[WC] Al3PAsSb in C222: conduction-band effective mass = 0.31 mₑ
[r²SCAN+D4] BaAl2Te4 in Cccm: conduction-band effective mass = 0.33 mₑ
[PBEsol+D3] Hg2Mg4S3Se3 in P3m1: conduction-band effective mass = 0.11 mₑ
[PBEsol] SrCa3SiGeO8 in C2: conduction-band effective mass = 0.43 mₑ
[r²SCAN-L] Ag2ZnSiS2TeSe in Cm: conduction-band effective mass = 0.16 mₑ
[r²SCAN+D3(BJ)] KB2TaO6 in R-3: conduction-band effective mass = 1.05 mₑ
[mBEEF] InAl2GaSb4 in I-4: conduction-band effective mass = 0.06 mₑ
[r²SCAN+D3(BJ)-ATM+SOC] K4H4TeSSe2 in Cm: conduction-band effective mass = 0.46 mₑ
[EV93] Ag2ZnSnS2Se2 in Fmm2: conduction-band effective mass = 0.12 mₑ
[HSE06] CsRbH2Cl4 in I422: conduction-band effective mass = 0.43 mₑ
[PBEsol] CaSiPAs in I212121 (remark: doubtful): conduction-band effective mass = 0.48 mₑ
[TASK] InAl3SbAs3 in P3m1: conduction-band effective mass = 0.15 mₑ
[r²SCAN+D3(BJ)-ATM] Ba2Ca2SiGeS8 in Pm: conduction-band effective mass = 0.81 mₑ
[r²SCAN+D3(BJ)] AlGa3Se4F4 in P3m1: conduction-band effective mass = 0.24 mₑ
[vdW-DF-cx] NaKSe in P4/nmm: conduction-band effective mass = 0.25 mₑ
[LDA] ScSb3SeTe5 in Pm: conduction-band effective mass = 0.21 mₑ
[PBEsol] LiZn2AlO4 in I-42m: conduction-band effective mass = 0.32 mₑ
[r²SCAN] AgHI2 in I4/mcm: conduction-band effective mass = 0.19 mₑ
[PBEsol+D3] CaAs2S4 in R-3m: conduction-band effective mass = 0.23 mₑ
[AM05] LiCd2AlS4 in I-42m: conduction-band effective mass = 0.23 mₑ
[PBEsol] RbTlO2 in R-3m, at the lattice parameters of RbLaO2: conduction-band effective mass = 0.23 mₑ
[LDA] Al3PO7 in R3m: conduction-band effective mass = 0.45 mₑ
[LDA] Cd3SSeTe in Imm2: conduction-band effective mass = 0.05 mₑ
[r²SCAN] Mg2Zn4Se3S2Te in P1: conduction-band effective mass = 0.17 mₑ